Simulation summary

Q: What does r²SCAN give for ScSi4B18C (C2/m)?
A: The avg. Bader vol. (Sc) is 10.6 Å3, the avg. Bader vol. (Si) is 12.9 Å3, the avg. Bader vol. (B) is 8.6 Å3 and the avg. Bader vol. (C) is 12.4 Å3.

Task: estimate the r²SCAN result for the strontium manganese platinum arsenide Sr2MnPt3As4 (P-4m2).
Answer: EFG V_zz (Sr) -0.83 ×10²¹ V/m², strontium electric field gradient (EFG) asymmetry parameter 0.32, size of the Sr NMR quadrupolar coupling C_Q 6.14 MHz, highest nuclear quadrupole resonance frequency of strontium 1.01 MHz, EFG V_zz (Mn) 0.92 ×10²¹ V/m² and manganese electric field gradient (EFG) asymmetry parameter 0.00